Computed values

alpha-lithium metaborate, -1.5% (001) biaxial strain by r2SCAN → mean electron effective mass 0.63 electron masses
cubic Sc2CdSe4 (Fd-3m) by PBEsol → mean electron effective mass 0.14 electron masses
HfSi2N4 (R3m) by r2SCAN+rVV10 → mean electron effective mass 0.31 electron masses
rhombohedral ordered Sc0.5In0.25Al0.25N (R3m) by PBE → mean electron effective mass 0.44 electron masses